First-principles data

SevenNet-0 (machine-learned potential) gives tetragonal ordered InP0.6Sb0.4 (I-4m2) a VRH shear modulus G of 14.43 GPa, a Young's modulus (Voigt–Reuss–Hill average) of 38.92 GPa, an elastic stiffness constant C11 of 63.20 GPa, an elastic stiffness constant C12 of 28.77 GPa, an elastic stiffness constant C13 of 34.37 GPa and an elastic stiffness constant C33 of 63.66 GPa.

PBE+D2 predicts that tetragonal Co2 O1 S1 (P-4m2) (spins ferromagnetic) has a calculated energy gap of 0.0 eV.